GAM predicts that ordered Hg0.5Zn0.5S (#122) (at a pressure of 4.5 GPa) has a lowest optical-branch frequency at the BZ center (negative for an imaginary mode) of 38.11 cm^-1.
r²SCAN predicts that TiSi3C4 (#25) has a distance from Ti to its farthest first-shell neighbor of 2.036 angstrom.